We ran PBE on the (100) facet of fcc scandium and found that its vacuum work function is 2.89 eV. Measurements on Sc (phase not stated) find a work function of 3.5 eV (polycrystal, preferred literature value).
When the (103) facet of Ca1 Co2 Si2 [I4/mmm, No. 139] (no spin) is calculated with r2SCAN, the vacuum work function is 3.85 eV.
We ran r2SCAN on the (10-11) facet of Pd3 Rb2 Sb1 [R-3m, No. 166] and found that its vacuum work function is 1.60 eV.
We ran r2SCAN on the (201) facet of orthorhombic Ag3Sn and found that its vacuum work function is 4.34 eV.
When the (001) facet of Ni4 Pb1 Sn1 [I4/mmm, No. 139] is calculated with r2SCAN, the vacuum work function is 4.48 eV.
When the (110) facet of Pd2 Sc1 Y1 [Fm-3m, No. 225] is calculated with r²SCAN+rVV10, the vacuum work function is 3.39 eV.
When the (331) facet of fluorite-type rhodium dihydride is calculated with r²SCAN+rVV10, the vacuum work function is 4.96 eV.
When the (111) facet of Ba1 Pd2 Sr1 [Fm-3m, No. 225] is calculated with r2SCAN, the vacuum work function is 2.06 eV.
We ran PBE on the (111) surface of L12 Pt3Zn [Pm-3m] and found that its vacuum work function is 5.17 eV.
When the (210) facet of CsCl-type MgRh is calculated with PBE, the vacuum work function is 3.92 eV.
When the (110) surface of LiPt [Pm-3m] is calculated with r²SCAN+rVV10, the vacuum work function is 4.16 eV.
When the (01-11) surface of PdCu2 [P-3m1] is calculated with PBE, the vacuum work function is 4.90 eV.
When the (211) facet of Ba2 Pd1 Sb1 [Fm-3m, No. 225] is calculated with r2SCAN, the vacuum work function is 2.56 eV.
We ran r2SCAN on the (101) facet of Cs1 Ir2 Si2 [Fddd, No. 70] and found that its vacuum work function is 2.91 eV.
We ran r²SCAN+rVV10 on the (10-14) surface of KZrTe2 [R-3m] and found that its vacuum work function is 3.22 eV.
We ran PBE on the (11-20) facet of Ac1 Si2 [P6/mmm, No. 191] and found that its vacuum work function is 3.30 eV.
We ran r2SCAN on the (0001) facet of CuSe (copper(II) selenide) [P-3m1, No. 164] and found that its vacuum work function is 5.54 eV.
We ran r²SCAN+rVV10 on the (100) surface of ScAu2In [Fm-3m] and found that its vacuum work function is 4.44 eV.
When the (10-11) facet of Er4 Pt3 [R-3m, No. 166] is calculated with r2SCAN, the vacuum work function is 3.14 eV.
We ran r2SCAN on the (010) surface of BaNiSn [Pnma] (no spin) and found that its vacuum work function is 2.62 eV.
We ran PBE on the (001) facet of P2 Rh2 Sr1 [I4/mmm, No. 139] and found that its vacuum work function is 1.69 eV.
We ran r²SCAN+rVV10 on the (001) facet of Ag1 Ba1 N1 [I4/mmm, No. 139] and found that its vacuum work function is 2.76 eV.
When the (001) facet of Er3 Pt2 [I4/mcm, No. 140] is calculated with r2SCAN, the vacuum work function is 3.74 eV.
We ran PBE on the (101) facet of Be1 Cr1 [P4/mmm, No. 123] (no spin) and found that its vacuum work function is 4.98 eV.